Calculated properties

With r²SCAN, we obtain for Zr4SiN3 [P63/mmc, No. 194] an average volume per atom of 13.8 Å3/atom.